Computed values

* H/Si(111) at a coverage of one H on every top-layer Si atom, etch step (*Si)SiBr3 + HCl(g) → *SiH + SiBr3Cl(g) (HCl breaking the last Si-Si back bond), 1.15 nm² surface cell: r2SCAN+rVV10 zero-point energy term ΔZPE in the reaction barrier from the adsorbed state -0.06 eV, change in zero-point energy from the separated reactants to the transition state -0.04 eV, ZPE(adsorbed reactant state) − ZPE(separated reactants) 0.03 eV, zero-point correction ΔE_ZPE to the energy of reaction from isolated reactants to isolated products 0.05 eV
* 2×1 reconstruction of the clean Si(001) surface, reaction SiH2Cl2(g) → SiHCl2* + H* (dissociative adsorption; SiHCl2 goes to the Ge atom and H to the Si atom) at neighbouring atoms of two dimers in one row (bare Si and bare Ge), 2.36 nm² surface cell: r2SCAN+rVV10 ZPE shift of the forward reaction barrier, from the adsorbed state -0.06 eV, ZPE correction to the apparent activation barrier, measured from the separated reactants -0.05 eV, change in the pre-reaction adsorption energy on including ZPE 0.01 eV
* non-crystalline SiO2 carrying 4.1 Si-CH3 moieties per nm², etch step (*O)2Si(CH3)2 + HF(g) + H2O(g) → (*O)SiF(CH3)2 + *OH + H2O(g) (HF breaking the Si-O back bond, with H2O as the proton's relay), cleavage of the 1.65 Å bond of the Si initially coordinated by O at 1.64 and 1.65 Å and C at 1.84 and 1.85 Å, cell area 1.45 nm²: r2SCAN+rVV10 (remark: a lower adsorbed state, with the proton already passed, may exist; one patch of a glass that a learned potential made; one site of one small amorphous model) zero-point energy term ΔZPE in the reaction barrier from the adsorbed state -0.04 eV, vibrational zero-point term in the energy of co-adsorption of both unreacted molecules 0.16 eV
* Ge(001)-(2×1):Cl surface, apart from the reacting sites, reaction AsH3(g) → AsH2* + H* (dissociative adsorption) at the two atoms of one dimer (bare Ge and bare Ge), 2.56 nm² surface cell: r2SCAN+rVV10 ZPE shift of the forward reaction barrier, from the adsorbed state -0.10 eV, ZPE correction to the apparent activation barrier, measured from the separated reactants -0.02 eV, change in the pre-reaction adsorption energy on including ZPE 0.08 eV, change in zero-point energy from the separated reactants to the product 0.05 eV
* β-Si3N4(0001) with 6.0 Cl and 6.0 NH per nm², etch step (*N)2(*NH)SiCl + HF(g) → (*N)2(*NH)SiF + HCl(g) (HF replacing Cl), 1.50 nm² cell: r2SCAN+rVV10 zero-point energy term ΔZPE in the reaction barrier from the adsorbed state -0.02 eV, change in zero-point energy from the separated reactants to the transition state 0.02 eV, ZPE(adsorbed reactant state) − ZPE(separated reactants) 0.04 eV, zero-point correction ΔE_ZPE to the energy of reaction from isolated reactants to isolated products -0.03 eV
* hydroxylated alpha-Al2O3 (0001) surface with 15.3 bridging OH groups per square nanometre, reaction O-H* + O-TiCl3* → (O)2TiCl2* + HCl (later ligand exchange; following O-H* + TiCl4 → O-TiCl3* + HCl; the grafted Ti is bonded to one O and two OH of the surface), 1.37 nm² surface cell: r2SCAN+rVV10 ΔE_ZPE of activation -0.12 eV, ZPE(separated products) − ZPE(initial state) -0.15 eV